Calculated properties

At the DFT (r2SCAN) level, the Y₃Au₂/β-Ga₂O₃(100) interface shows an interfacial energy of -3.65 J/m^2.

According to DFT (r2SCAN), Yb3Si5 on InGaP2(001) has an interfacial energy of -0.41 J/m^2.

According to DFT (r2SCAN), the EuSi₂/BP(001) interface has an interfacial energy of 0.39 J/m^2.

At the DFT (r2SCAN) level, the CrPt₃/GaN(0001) interface shows an interfacial energy of 1.20 J/m^2.

According to DFT (r2SCAN), the NbN/ZnO(101̄0) interface has an interfacial energy of 0.46 J/m^2.

According to DFT (r2SCAN), the Pt₃Si/SiGe(110) interface has an interfacial energy of -0.31 J/m^2.

At the DFT (r2SCAN) level, the PtIn₂/BAs(001) interface shows an interfacial energy of 0.69 J/m^2.

According to DFT (r2SCAN), the ZrCo/ZnO(0001) interface has an interfacial energy of -2.89 J/m^2.

At the DFT (r2SCAN) level, the ErAu/ZnO(0001) interface shows an interfacial energy of -3.82 J/m^2.

At the DFT (r2SCAN) level, the HfSi/InGaAs₂(001) interface shows an interfacial energy of 0.66 J/m^2.

According to DFT (r2SCAN), C49-TiSi2 on Ga2AsP(001) has an interfacial energy of 0.33 J/m^2.

According to DFT (r2SCAN), the Ni/InP(110) interface has an interfacial energy of -0.37 J/m^2.

At the DFT (r2SCAN) level, the Ni₃Sn₄/BAs(001) interface shows an interfacial energy of 0.74 J/m^2.

At the DFT (r2SCAN) level, the TaNi₂/AlGaN₂(0001) interface shows an interfacial energy of 1.25 J/m^2.

At the DFT (r2SCAN) level, MoN on AlAs(110) shows an interfacial energy of 0.40 J/m^2.

At the DFT (r2SCAN) level, PtSn4 on GaN(000-1) shows an interfacial energy of 1.23 J/m^2.

At the DFT (r2SCAN) level, the ErPt₃/ZnO(0001) interface shows an interfacial energy of -0.66 J/m^2.

According to DFT (r2SCAN), the VGe₂/H-terminated diamond(100) interface has an interfacial energy of 1.51 J/m^2.

At the DFT (r2SCAN) level, ErPt3 on CdZnTe2(110) shows an interfacial energy of 0.50 J/m^2.

At the DFT (r2SCAN) level, the Hf₃Rh₅/In₂AsP(001) interface shows an interfacial energy of 0.61 J/m^2.

According to DFT (r2SCAN), ZrFe2 on 4H-SiC(000-1) has an interfacial energy of 0.66 J/m^2.

According to DFT (r2SCAN), the LuSi/AlGaN₂(0001) interface has an interfacial energy of 0.12 J/m^2.

According to DFT (r2SCAN), the Yb/InAs(100) interface has an interfacial energy of -2.98 J/m^2.

At the DFT (r2SCAN) level, the LuSi/ZnO(0001̄) interface shows an interfacial energy of -6.41 J/m^2.

At the DFT (r2SCAN) level, the ErGa₃/β-Ga₂O₃(100) interface shows an interfacial energy of -1.53 J/m^2.

At the DFT (r2SCAN) level, Yb3Si5 on AlSb(001) shows an interfacial energy of 0.74 J/m^2.

At the DFT (r2SCAN) level, the MoN/AlN(0001) interface shows an interfacial energy of 0.28 J/m^2.

At the DFT (r2SCAN) level, Sc5Si3 on F-terminated diamond(111) shows an interfacial energy of -5.12 J/m^2.

According to DFT (r2SCAN), the ErGa₂/β-Ga₂O₃(100) interface has an interfacial energy of -2.31 J/m^2.

At the DFT (r2SCAN) level, the Lu₃Si₅/GaN(0001) interface shows an interfacial energy of 0.32 J/m^2.

According to DFT (r2SCAN), the Er₂Pt/Ga₂AsP(001) interface has an interfacial energy of -0.86 J/m^2.

At the DFT (r2SCAN) level, the Yb/GaN(101̄0) interface shows an interfacial energy of -0.18 J/m^2.